{"compound": "MgScNb2N4", "space_group": "P2/m", "system": "neutral Sc-on-Mg antisite, 32-atom cell, from the pure elements", "method": "r²SCAN+SOC", "remark": "doubtful: it includes the strain energy of another functional's geometry", "formation energy [eV]": -2.2}
{"compound": "ordered Al0.5Ga0.5N", "space_group": "P3m1, trigonal", "method": "r2SCAN meta-GGA", "volume [Å³/atom]": 11}
{"compound": "Mo4WTa", "space_group": "Cmmm, orthorhombic", "method": "MS-PBEl", "remark": "doubtful: it includes the strain energy of another functional's geometry", "formation energy [eV/atom]": -0.1}
{"compound": "MoNbHf2C4(11-20)", "space_group": "R3m, rhombohedral", "system": "film 8.0 angstroms in thickness", "method": "DFT (PBEsol)", "work function [eV]": 3.8}
{"compound": "Mo2W2NbS10", "space_group": "Cm, monoclinic", "system": "nanosheet, 2-layer slab", "method": "HSEsol", "theoretical band gap [eV]": 0.0}
{"compound": "BiPd4Pt", "space_group": "C2/m, monoclinic", "method": "DFT (PBEsol)", "elastic Debye temperature [K]": 222.7}
{"compound": "ordered Sc2Te0.75Se2.25", "space_group": "C2, monoclinic", "method": "r2SCAN meta-GGA", "remark": "doubtful", "mean electron effective mass [m_e]": 0.47}
{"compound": "CdSnZnO3", "space_group": "P21/m", "system": "(010) surface, 6.6 Å film", "method": "HISS", "remark": "doubtful", "theoretical smallest direct gap [eV]": 2.409}
{"compound": "CoNi2Al2", "space_group": "I4/mmm", "method": "DFT (PBEsol)", "elastic constant C44 [GPa]": 142.8, "Poisson's ratio (Hill average)": 0.287, "longitudinal speed of sound in a polycrystal [km/s]": 6.823, "transverse speed of sound in a polycrystal [km/s]": 3.729, "elastic Debye temperature [K]": 552.8}
{"compound": "Ba2CN2I2", "space_group": "C2/m, monoclinic", "system": "neutral vacant Ba site (Va_Ba), vs. pure elements, 28 atoms/cell", "method": "r2SCAN meta-GGA", "formation energy [eV]": 7.4}
{"compound": "CrTaP", "space_group": "P31m, trigonal", "system": "neutral vacant Cr site (Va_Cr), supercell of 27 atoms", "method": "DFT (PBEsol)", "density of states within about 0.4 eV of the Fermi level [states/eV per atom]": 0.619, "net spin moment of the cell [μB]": 0.000, "largest spin moment on one atom [μB]": 0.000}
{"compound": "SnPbSSe", "space_group": "Cm, monoclinic", "system": "P dopant on a S site (P_S) (site 1 of 2), sublattice concentration 1/9", "method": "r2SCAN meta-GGA", "remark": "doubtful", "substitution energy [eV]": 1.3}
{"compound": "FeGe2", "space_group": "I4/mcm", "system": "Sn substituting for Ge, 1 in 16", "method": "HSE06 hybrid DFT", "density of states within about 0.4 eV of the Fermi level [states/eV per atom]": 0.237, "spin polarisation near the Fermi level [%]": 26.37, "net spin moment of the cell [μB]": 16.6, "largest spin moment on one atom [μB]": 2.605}
{"compound": "AgCo4Se8(001)", "space_group": "F-43m, cubic", "system": "film 14.9 angstroms in thickness", "method": "DFT-LDA", "density of states within about 0.2 eV of the Fermi level [states/eV per atom]": 0.607}
{"compound": "Nb3TaAg4O12", "space_group": "Im-3m, cubic", "method": "DFT (PBEsol)", "mean electron effective mass [m_e]": 0.39}
{"compound": "CrWB(100)", "space_group": "Immm, orthorhombic", "system": "film 4.6 angstroms in thickness", "method": "HISS", "theoretical band gap [eV]": 0.0}